Crystal	Space group	Case	Theory	Remark	Result
reaction Ru(dmbd)(CO)* → Ru(CO)* + dmbd* on Al-terminated RuAl(100)	-	dmbd: 2,3-dimethylbutadiene	RPBE//rev-vdW-DF2	a much lower path may exist; only an estimate, as no saddle converged	E_TS − E_IS, with the adsorbed reactant as initial state 1.65 eV
one molybdenum atom on free-standing monolayer 1H-WSe2 with one tungsten vacancy	-	-	RPBE on r²SCAN+rVV10 geometries	the same calculation in r2SCAN+rVV10 missed its lab check	E_b at the lowest-energy site, relative to the free atom (positive = bound) 11.18 eV; energy at the penetration transition state, referenced to the free atom -3.21 eV; relative energy of the deepest site (zero: adatom on pristine sheet) -10.93 eV; transition-state energy of through-layer migration, adatom on the pristine layer as reference -2.96 eV
Si(100)-(2×1), with one H on each dimer atom	-	reaction Si-H* + aniline → Si-NHPh* + H2, 1.18 nm² cell	rev-vdW-DF2//r²SCAN+rVV10	r2SCAN+rVV10 missed its lab check on barriers; a lower path may exist	E_a from the adsorbed state 1.65 eV; ΔE‡ relative to the separated reactants 1.27 eV
a-HfO2 on a-Al2O3	-	O atom (bonded to 1 Al at 1.80 Å and 2 Hf at 2.00 to 2.28 Å; 4.4 Å from the defect's centre; 1.4 Å into the amorphous HfO2 from the interface) at an O vacancy (charge +2; 1.0 Å into the amorphous Al2O3 from the interface) in a stack	r²SCAN ΔSCF on HSE06 geometries	atoms' shifts narrowly missed their lab check; one small model of the interface; includes a wider rearrangement of the stack	E_B − ⟨E_B⟩ for O 1s (average taken inside the amorphous HfO2 without the defect) 0.49 eV
β-phase Si3N4(0001) covered by 6.0 OH and 6.0 NH per nm²	-	reaction O-[C4H12NSi]* + Ru(EtCp)2 → O-Ru(EtCp)* + [C4H12NSi]EtCp (Ru(EtCp)2 = bis(ethylcyclopentadienyl)ruthenium) at a full inhibitor layer of bis(dimethylamino)dimethylsilane (bound by SiMe2(NMe2)2 + H* → SiC4H12N* + C2H7N; 2.0 per nm²), less one molecule per cell,, in-plane cell area 1.50 nm², pressure of the gas 10 Pa	transition-state theory on optB88-vdW//r²SCAN+rVV10	not checked against measurements; from a constrained structure, not a true saddle; the slab has a lower form; with estimated vibrations	common logarithm of the forward reaction rate coefficient (per second, from the adsorbed state) at 250 °C -46.3
Ru	P6_3/mmc, hexagonal	[0001] step on the (10-10) surface, vicinal surface: (2-1-10), unreconstructed, step height: one layer, terrace width: 4.0 Å, terrace termination: short d_12, edge termination: 2nd lowest PBEsol energy, min. CN: 5 (Ru), reported site: Ru with CN 5, r_cut = 3.15 Å	PBEsol	-	outward relaxation perpendicular to the vicinal surface relative to the bulk-terminated position -0.24 angstrom; mean bond strain with respect to the bulk crystal -4.2 %; centroid of the occupied d-projected DOS with respect to E_F -2.54 eV
gaseous TeH(NEtMe)	-	name: (ethylmethylamido)hydridotellurium	ωB97M-V//ωB97X-D3(BJ)	the ion is at best metastable	E(cation//cation) − E(cation//neutral) -0.90 eV
rearranged form of amorphous HfO2 with F, after replacing 3.3 O per nm² by 2 F each	-	reaction O(surface) + F2(g) → 2 F(surface) + 1/2 O2(g), 1.20 nm² cell	rev-vdW-DF2//r²SCAN+rVV10	not checked against measurements; a rebuilt layer, which a real surface needn't reach; one patch of a glass that a learned potential made; the slab may be too thin	ΔE_r averaged over coverage from 0 to this value -4.45 eV
the gas-phase addition MoO2Cl2 + H2 → MoH(O)(OH)Cl2	-	-	r²SCAN-D4//ωB97X-D3(BJ)	not checked against measurements	enthalpic barrier at 298 K from infinitely separated reactants along the singlet reaction path 166.7 kJ mol⁻¹
amorphous InGaZnO_x (In/Ga/Zn molar ratio 1/1/4)	-	Zn atom (neighbours O at 1.87, 1.97 and 1.97 Å; H at 1.68 Å; nearest metal In at 2.66 Å; 1.68 Å from the defect) at interstitial H (charge -1; as H on metal; nearest metals Zn at 1.7 Å, In at 1.8 Å, Zn at 2.6 Å, Ga at 3.2 Å and Zn at 3.2 Å)	HSE06 on r²SCAN geometries	such values missed their lab check; a learned potential made the glass; usually not the lowest form at this charge	nuclear quadrupole coupling constant C_Q of ⁶⁷Zn -20.6 MHz; quadrupolar asymmetry 0.55
gaseous Rh(CO)⁻	-	singlet, anion of: carbonylrhodium	ωB97X-D3(BJ)	-	zero-point vibrational energy 0.204 eV
gas-phase dissociation Si(OH)(OtBu)3 → Si(OH)(OtBu)2 + OtBu	-	-	PBE0-D3(BJ)//ωB97X-D3(BJ)	not checked against measurements	0 K bond dissociation energy 5.14 eV
gaseous AsCl2(SMe)	-	name: dichloro(methanethiolato)arsine	ωB97M-V//ωB97X-D3(BJ)	-	As-centred 4p character of the orbital holding the additional electron in the structurally relaxed anion 68 %; S-centred 3p character of the orbital holding the additional electron in the structurally relaxed anion 18 %; Cl-centred 3p character of the orbital holding the additional electron in the structurally relaxed anion 12 %; RMS radius of the excess-electron orbital in the relaxed anion 1.9 angstrom
B2 ScPt	Pm-3m	r2SCAN structure	r²SCAN+SOC	the lattice has imaginary phonons at 295 K in one or more functionals	average Fermi velocity 8.17 ×10⁵ m/s
amorphous InGaZnO_x (In/Ga/Zn molar ratio 2/1/1)	-	O atom (bonded to 1 In and 2 Zn; 2.18 Å from the defect) at an O vacancy (charge +2; the missing O was bonded to 1 In, 1 Ga and 2 Zn; nearest metals Zn at 1.9 Å, In at 2.4 Å, Zn at 2.8 Å, Ga at 2.8 Å and Ga at 3.6 Å)	LAK on r²SCAN geometries	such values missed their lab check; a learned potential made the glass; includes a lasting rearrangement of the glass	¹⁷O C_Q 5.83 MHz
interstitial H near the interface of Si4O5N2 on Si(001)	-	0.5 Å into the Si from interface 2, bonded to 1 N at charge +1, bonded to 1 Si at charge -1	HISS	one site in one model; a metastable level in HSE06; the same calculation in HSE06 missed its lab check	trap energy E_T − E_V for the 0/-1 transition, referenced to the Si valence band 1.01 eV